Simulation summary

formula	system	functional	remark	average ICOHP of the intact Ag–Ag back bonds before surface modification, for a lifted surface Ag that binds 2 added O [eV]	avg. ICOHP, intact back bonds to Ag (modified surface, lifted surface Ag bonded to 2 added O) [eV]
O-covered Ag(100) at a coverage of 12.0 O atoms/nm², starting from the clean surface	simulation cell with a 1.33 nm² cross-section parallel to the surface	r²SCAN+rVV10	a rebuilt layer, which a real surface needn't reach; from a provisional projection	-0.69	-0.44